| Formula | System | Functional | Remark | Quadrupole coupling C_Q of ¹⁷O [MHz] | Field-gradient asymmetry η |
|---|---|---|---|---|---|
| amorphous InGaZnO$_4$ cooled from the melt at 270 K/ps | O atom (bonded to 1 Ga and 3 Zn; 3.16 Å from the defect) at interstitial H (charge -1; as a hydroxyl; nearest metals Zn at 2.4 Å, Zn at 2.5 Å, In at 2.7 Å, In at 2.8 Å and Ga at 3.2 Å) | r2SCAN | such values missed their lab check; a learned potential made the glass; metals trap two of the electrons, and in HSE06 such forms are almost never as stable as charge +1 | 1.84 | 0.85 |